With DFT-PBEsol, we obtain for Fe2O7Sb2 (C2/m, #12) (remark: not the ground state; doubtful) a heat of formation of -1.09 eV/atom.